Calculated properties

Crystal, Symmetry, System, Functional, Remark, γ_surf [J m⁻²]
MoO₃(21-30) surface, P6₃/m, -, r2SCAN+U, -, 0.3
NiAs-type NbS(10-10) surface, -, -, r²SCAN, -, 0.8
Pt₄Cu₃(0001) surface, P6₃/mmc, -, r²SCAN, -, 1.1
Mg₃Ni₅Pt(01-12) surface, R-3m, -, r²SCAN, -, 1.8
Hg₄Ti₆Ta₄O₂₅(100) surface, C2, -, r2SCAN+U, may be polar, 0.8
BiOS(102) surface, I4/mmm, -, r2SCAN+rVV10, -, 0.7
LiBa₂Ag₁₆(01-12) surface, R3m, -, r²SCAN, -, 0.8
LiRe₂Al(110) surface, F-43m, -, r²SCAN, -, 2.5
Ba2Pt3Ag6Cd8, R-3m, (10-14) surface, r²SCAN, -, 0.8
Sr₆Ca₂As₂Te₅(10-17) surface, R-3m, -, r2SCAN+rVV10, -, 0.7
Sc₂PtGe₆(061) surface, Cmmm, -, r²SCAN, -, 1.1
Na3Co7O14, Cm, (021) surface, r2SCAN+U+rVV10, -, 1.2